First-principles data

r2SCAN+rVV10 on rev-vdW-DF2 geometries predicts that an ordered monolayer of the carboxylic acid C5H10O2 (R-COOH → RCOO* + H*, R = butyl, H* on a surface anion) on pristine RuO$_{2}$(110) (molecular coverage 5.1 nm⁻², 2 per periodic cell) (remark: not checked against measurements; r2SCAN+rVV10's magnetism here may be an artefact) has a work function of the uncoated surface of 5.61 eV. rev-vdW-DF2 gives an ordered monolayer of the thiol C6H5F9S (R-SH → RS* + ½ H2, R = 1H,1H,2H,2H-perfluorohexyl) on bare (111)-oriented iridium surface (molecular coverage 2.24 nm⁻², 1 per periodic cell) (remark: not checked against measurements) a work function of the uncoated surface of 5.79 eV. rev-vdW-DF2 predicts that an ordered monolayer of the carboxylic acid C13H23F3O2 (R-COOH → RCOO* + ½ H2, R = 12,12,12-trifluorododecyl) on bare (110)-oriented tantalum surface (molecular coverage 3.26 nm⁻², 1 per periodic cell) (remark: not checked against measurements) has a work function of the uncoated surface of 5.00 eV. rev-vdW-DF2 gives an ordered monolayer of the thiol C6H6S (R-SH → RS* + ½ H2, R = phenyl) on bare Cu(110) (4.46 molecules per nm², 2 per cell) (remark: not checked against measurements) a work function of the uncoated surface of 4.72 eV. rev-vdW-DF2 predicts that an ordered monolayer of the amine C6H7N (R-NH2 → RNH2*, R = phenyl) on bare (0001)-oriented titanium surface (molecular coverage 4.49 nm⁻², 2 per periodic cell) (remark: not checked against measurements; r2SCAN+rVV10's magnetism here may be an artefact) has a work function of the uncoated surface of 4.59 eV.